r2SCAN predicts that Hg2SeS in Pna2_1 has a net magnetic moment of 0.00 μB per atom.